DFT results

At the r2SCAN meta-GGA level, orthorhombic B2 Na1 O6 V1 (Cmc2_1) shows a Wulff-shape surface energy Σγ_hkl A_hkl/ΣA_hkl of 0.22 J m-2, a dominant facet family's share of the equilibrium crystal shape (ECS) area of 68 % and a degree of flatness of the equilibrium particle shape of 8.09.

According to r²SCAN+rVV10, monoclinic In9 Mg1 (P2/m) (remark: with most of the surface rearranged) has a Wulff-shape surface energy Σγ_hkl A_hkl/ΣA_hkl of 0.58 J m-2, a dominant facet family's share of the equilibrium crystal shape (ECS) area of 20 %, a degree of flatness of the equilibrium particle shape of 1.09, an elongation of the Wulff shape of 1.17, an equilibrium morphology sphericity of 0.93 and a nanoparticle formation energy (size 5 nm) of 0.085 eV atom⁻¹.

At the r²SCAN+D4 level, monoclinic Se1 Ta1 Te1 (C2/m) shows a Wulff-shape surface energy Σγ_hkl A_hkl/ΣA_hkl of 0.31 J m-2, a dominant facet family's share of the equilibrium crystal shape (ECS) area of 45 %, a degree of flatness of the equilibrium particle shape of 2.07, an elongation of the Wulff shape of 1.02, an equilibrium morphology sphericity of 0.82 and a nanoparticle formation energy (size 5 nm) of -0.591 eV atom⁻¹.

At the DFT (PBEsol) level, sperrylite (platinum diarsenide) shows a Wulff-shape surface energy Σγ_hkl A_hkl/ΣA_hkl of 1.39 J m-2, a degree of flatness of the equilibrium particle shape of 1, an elongation of the Wulff shape of 1, an equilibrium morphology sphericity of 0.92 and a nanoparticle formation energy (size 5 nm) of -0.349 eV atom⁻¹.